Cr3Mn3Ir2 (P-6m2)
functional: r²SCAN+rVV10
electronic DOS in a window of about ±0.2 eV centered on the Fermi energy: 1.196 states/eV per atom

AgMgN (P63/mmc)
functional: DFT-PBEsol
ρ: 5.817 g cm⁻³
mean distance to the closest neighbouring atom: 2.286 angstrom
a-axis lattice constant: 3.495 angstrom
unit-cell parameter c: 7.888 angstrom
average Mg-site bond length (3 nearest neighbors): 2.018 angstrom

polar orthorhombic zirconium oxide, +1% equibiaxial strain in (100)
functional: mBJ
remark: doubtful
conduction-band effective mass: 1.44 mₑ

Hf2MgO6Zn (R3)
functional: DFT (LDA)
volume per atom: 11 Å3/atom

AlGaN2 (Cm), -1% equibiaxial strain in (010)
functional: CHGNet 0.3.0 (machine-learned potential)
volume per atom: 11 Å3/atom

GaInP2 (P3m1)
functional: DFT-PBEsol
lowest zone-centre optic mode frequency (negative when imaginary): 60.56 cm-1

AlGaMg3O6 (R3m), +1% uniaxial deformation along [0001]
functional: r²SCAN+rVV10
computed direct band gap: 3.800 eV

Ge6HoMn6 (P6/mmm)
functional: DFT-PBE
volume per atom: 15 Å3/atom